{"compound": "Ag2Sc", "space_group": "I4/mmm", "method": "DFT-PBE", "density of states within about 0.4 eV of the Fermi level [states/eV per atom]": 0.437}